Simulation summary

compound & space group & system & method & remark & result & experiment \\
\hline
MgAl$_3$B$_8$ & Pmmm, no. 47 & neutral C in an interstitial position, 48-atom simulation cell & PBE & - & average DOS within approximately ±0.4 eV of the Fermi level 0.106 states/eV per atom & - \\
InGaNAs & R3m, no. 160 & - & SCAN & - & average DOS within approximately ±0.4 eV of the Fermi level 0.253 states/eV per atom & - \\
SnSi$_7$C$_6$Ge$_2$ & Pm, no. 6 & - & r²SCAN+D3(BJ)-ATM & - & average DOS within approximately ±0.4 eV of the Fermi level 0.095 states/eV per atom & - \\
GaAlAsBi & R3m & neutral Ga-on-As antisite, 28-atom cell & r2SCAN & - & average DOS within approximately ±0.4 eV of the Fermi level 0.206 states/eV per atom & - \\
Ti4AuZn & C2/m & - & PW91 & - & average DOS within approximately ±0.4 eV of the Fermi level 0.815 states/eV per atom & - \\
WC-type NbN & - & biaxially strained by -0.5% in the (0001) plane & LDA & - & average DOS within approximately ±0.4 eV of the Fermi level 0.133 states/eV per atom & - \\
WCoSi4 & P4/mmm & - & WC & - & average DOS within approximately ±0.4 eV of the Fermi level 0.294 states/eV per atom & - \\
diamond-cubic Ge & - & - & GFN1-xTB (tight binding) & - & average DOS within approximately ±0.4 eV of the Fermi level 0.060 states/eV per atom; Voigt–Reuss–Hill shear modulus 33.70 GPa; Hill Young's modulus E$_H$ 87.04 GPa; elastic modulus C$_{11}$ 104.9 GPa; elastic modulus C$_{12}$ 51.75 GPa; elastic modulus C$_{44}$ 39.52 GPa & shear modulus 56.4 GPa (isotropic-solid value), Young's modulus 138 GPa, C11 129.8 GPa (diamond structure, elastic wave velocity), C12 48 GPa (single crystal, 300 K), C44 68 GPa (single crystal, 298 K, adiabatic) \\
Pd$_2$Si & P$\bar{6}$2m, no. 189 & Ga dopant on a Si site (site 2 of 2), 16.7% Ga doping & rVV10 & - & average DOS within approximately ±0.4 eV of the Fermi level 0.298 states/eV per atom & - \\
CaIn$_2$Si$_2$ & P4mm, no. 99 & - & r2SCAN & doubtful & average DOS within approximately ±0.4 eV of the Fermi level 0.153 states/eV per atom & - \\
WRu$_3$O$_8$ & R$\bar{3}$, no. 148 & F dopant on an O site (next to 3 Ru), 12.5% F doping & LDA & - & average DOS within approximately ±0.4 eV of the Fermi level 0.549 states/eV per atom & - \\
BaZrAl$_4$SiGe$_3$ & Pm, no. 6 & - & vdW-DF-C09 & doubtful: the k-mesh, or the interpolation on it, may be too coarse & average DOS within approximately ±0.4 eV of the Fermi level 0.372 states/eV per atom & - \\
Heusler Co2MnSi & Fm-3m & - & r2SCAN & - & average DOS within approximately ±0.4 eV of the Fermi level 0.281 states/eV per atom; maximum atom-resolved spin moment 3.059 μB & ordered moment 3.6 μB (L21, for Mn) \\
HfTiC$_2$ & P4/mmm, no. 123 & neutral Ti-on-Hf antisite defect, 32-atom simulation cell & r2SCAN & - & average DOS within approximately ±0.4 eV of the Fermi level 0.134 states/eV per atom & - \\
CrH$_2$ & Fm$\bar{3}$m, no. 225 & Sn dopant on a Cr site, substitution level 1/8 & revTPSS & not the ground state & average DOS within approximately ±0.4 eV of the Fermi level 0.330 states/eV per atom; spin polarization around the Fermi energy 43.66 %; net μ$_{spin}$ per cell 20.41 μB; maximum atom-resolved spin moment 2.953 μB & - \\
Hf$_2$Al & I4/mcm, no. 140 & - & PBE & - & average DOS within approximately ±0.4 eV of the Fermi level 0.957 states/eV per atom & - \\
CoB & Pnma, no. 62 & Fe dopant on a Co site, 25% Fe doping & PBEsol & - & average DOS within approximately ±0.4 eV of the Fermi level 0.557 states/eV per atom; spin polarization around the Fermi energy -31.08 %; net μ$_{spin}$ per cell 0.875 μB; maximum atom-resolved spin moment 0.856 μB & - \\
SrPbRu2O6 & I-42m & - & PBE & - & average DOS within approximately ±0.4 eV of the Fermi level 0.553 states/eV per atom; spin polarization around the Fermi energy -24.20 %; maximum atom-resolved spin moment 1.130 μB & - \\
Al2MnCu & P4/mmm & - & PBEsol & doubtful: the average over energy may be far from the value at the Fermi level itself, and can even change the other way & average DOS within approximately ±0.4 eV of the Fermi level 0.489 states/eV per atom; spin polarization around the Fermi energy -27.27 % & - \\
SrCuP & P6$_3$/mmc, no. 194 & - & PBE & - & average DOS within approximately ±0.4 eV of the Fermi level 0.155 states/eV per atom & - \\
Ti$_4$S$_2$Se$_3$Te$_3$ & P3m1, no. 156 & Br dopant on a Te site (site 3 of 3), substitution level 1/9 & LDA & - & average DOS within approximately ±0.4 eV of the Fermi level 0.652 states/eV per atom & - \\
Ir2PtPd2Ni3Si4 & Pm & - & r2SCAN & - & average DOS within approximately ±0.4 eV of the Fermi level 0.324 states/eV per atom & - \\
TiNbAl$_6$ & C2/m, no. 12 & - & PBE & - & average DOS within approximately ±0.4 eV of the Fermi level 0.318 states/eV per atom & - \\
GaAlNAs & P3m1, no. 156 & - & PBEsol & - & average DOS within approximately ±0.4 eV of the Fermi level 0.113 states/eV per atom & - \\
W$_2$Nb$_2$Se$_3$STe$_4$ & P3m1, no. 156 & - & optB88-vdW & doubtful: the average over energy may be far from the value at the Fermi level itself, and can even change the other way & average DOS within approximately ±0.4 eV of the Fermi level 0.460 states/eV per atom & - \\
Zr6CN5 & Cmmm & - & PBE & - & average DOS within approximately ±0.4 eV of the Fermi level 0.295 states/eV per atom & - \\
TiWAl$_6$ & C2/m, no. 12 & neutral C in an interstitial position, 24-atom simulation cell & PBE & - & average DOS within approximately ±0.4 eV of the Fermi level 0.320 states/eV per atom & - \\
NbWS$_4$ & Pmmn, no. 59 & neutral W-on-Nb antisite defect, 24-atom simulation cell & PBE+D3(BJ) & doubtful & average DOS within approximately ±0.4 eV of the Fermi level 0.338 states/eV per atom & - \\
NbW$_2$ & I4/mmm, no. 139 & - & vdW-DF2 & - & average DOS within approximately ±0.4 eV of the Fermi level 0.451 states/eV per atom & - \\
Ga2NAs & Pmn21 & - & PBE+D3(BJ) & - & average DOS within approximately ±0.4 eV of the Fermi level 0.087 states/eV per atom & - \\
WAsI & Pm & Nb substituting for W (next to 1 As, 5 I and 2 W), 25% Nb & r²SCAN+rVV10 & - & average DOS within approximately ±0.4 eV of the Fermi level 0.403 states/eV per atom & - \\
TiTaNbO$_6$ & C2/m, no. 12 & - & PBEsol & - & average DOS within approximately ±0.4 eV of the Fermi level 0.324 states/eV per atom & - \\